beta-Ga2O3 [C2/m], Be on Ga's site next to S on O's site, charge 0, spin 1/2, on the Ga site with 4 O at a mean 1.84 Å and the O site with 3 Ga at a mean 1.91 Å, about Cs symmetry
functional: r2SCAN on HSE06 geometries
remark: this charge is never the stable one
total beryllium spin population: 0.00 electrons
total gallium spin population: -0.01 electrons
total oxygen spin population: 0.32 electrons
total sulfur spin population: 0.69 electrons